DFT results

PBE0-D3(BJ) predicts that gaseous BiCl2(NEtMe) has a shortest Bi-Cl bond length (center to ligand) of 2.439 Å, a longest Bi-Cl bond length, centre to ligand of 2.475 Å, a coordination bond length Bi-N, central atom to ligand of 2.110 Å, an intrinsic atomic orbital (IAO) charge of the central Bi atom of 1.13 e and a q$_{Bader}$(Bi), central atom of 1.53 e.